Calculations on Hg₂STe [P3m1] (under uniaxial strain of +2% in the [0001] direction) with Stillinger-Weber (force field) yield a frequency of the lowest Γ-point optical mode (negative values denote imaginary frequencies) of 45.12 1/cm.